Computed values

We ran rev-vdW-DF2 on ZnPbSi4N2 (P-6m2) (remark: doubtful: it includes the strain energy of another functional's geometry) and found that its energy of formation is 0.14 eV/atom. We ran optB88-vdW on La3Pd4Si4 (Immm) (remark: doubtful: it includes the strain energy of another functional's geometry) and found that its energy of formation is -0.88 eV/atom. We ran GGA-PBEsol on Ir4BSi (C2/m) and found that its energy of formation is -0.19 eV/atom. Experiment gives AgSbS2 (phase not stated) a formation enthalpy of -103 kJ/mol (298 K, EMF). When AgSbS2 (Pnma) is calculated with r2SCAN+D3(BJ), the energy of formation is -0.29 eV/atom. We ran HSE on Ca3MoO6 (C2/m) and found that its energy of formation is -2.72 eV/atom. We ran r²SCAN on In2Ga4AsPSb4 (Cm) and found that its energy of formation is -0.21 eV/atom. When Al2SnN (P63/mmc) is calculated with SG4, the energy of formation is -0.25 eV/atom. When Ti6C5N (C2/m) is calculated with mBEEF (remark: doubtful: it includes the strain energy of another functional's geometry), the energy of formation is -1.13 eV/atom. We ran vdW-DF-C09 on ordered Mg0.5Cd0.5S0.5Se0.5 (R3m) (remark: doubtful: it includes the strain energy of another functional's geometry) and found that its energy of formation is -1.02 eV/atom. We ran r2SCAN+SOC on PbSi7C3Ge5 (R3m) (remark: doubtful: it includes the strain energy of another functional's geometry) and found that its energy of formation is 0.39 eV/atom. We ran MS-PBEl on CeMnCuGe2 (I-4m2) and found that its energy of formation is -0.52 eV/atom. We ran r²SCAN on Cr6GaGe (Pm-3) and found that its energy of formation is 0.11 eV/atom. We ran r²SCAN on Ag2HgGeS2Se2 (Fmm2) and found that its energy of formation is -0.26 eV/atom. We ran r²SCAN on Zn2OS (I-42d) and found that its energy of formation is -1.26 eV/atom. We ran r2SCAN-L on Ti5Ru4Al (P4/mmm) (remark: doubtful: it includes the strain energy of another functional's geometry) and found that its energy of formation is -0.68 eV/atom. We ran mBEEF on Mg2GeSe4 (Fd-3m) and found that its energy of formation is -0.79 eV/atom. We ran MACE-MPA-0 (machine-learned potential) on MgBeSnPbAs4 (P1) and found that its energy of formation is -0.15 eV/atom. When ordered Ta0.5Nb0.5S2 (P2/m) is calculated with r2SCAN+rVV10, the energy of formation is -1.25 eV/atom. We ran r²SCAN on Ti3ZrC3 (Cmcm) and found that its energy of formation is -0.91 eV/atom. When K3AgH4 (Imm2) is calculated with r²SCAN, the energy of formation is -0.16 eV/atom. We ran BEEF-vdW on MgRePd6 (I4mm) (remark: doubtful: it includes the strain energy of another functional's geometry) and found that its energy of formation is -0.12 eV/atom. When CuIrI6 (C2/m) is calculated with SG4 (remark: doubtful: it includes the strain energy of another functional's geometry), the energy of formation is -0.20 eV/atom. We ran SevenNet-0 (machine-learned potential) on Y12TlSn3 (P4/mmm) and found that its energy of formation is -0.39 eV/atom. When MoCr4In (F-43m) is calculated with HSE, the energy of formation is 0.88 eV/atom.